First-principles data

Crystal & Symmetry & System & Theory & Atomic volume [A^3/atom] \\
\hline
orthorhombic ReIr$_{5}$ & Cmmm & (001) biaxial strain, ε = -1.5% & HSE06 & 13.8 \\
tetragonal CoGa$_{2}$Se$_{4}$ & I$\bar{4}$2m & - & HSE06 & 24.2 \\